DFT results

Within LDA, a (100) slab of FePdP (iron palladium phosphide) [No. 129] (9.0 Å thick layer) is found to have a DOS within ~0.2 eV of EF of 0.936 states/eV per atom, a DOS spin polarization near EF of -40.34 % and a largest atomic spin magnetic moment of 1.922 μB.
Within PBEsol, the (11-20) surface of Sc2AsTe [P63/mmc] (5.9 Å film) is found to have an E_surf of 1.23 J/m^2.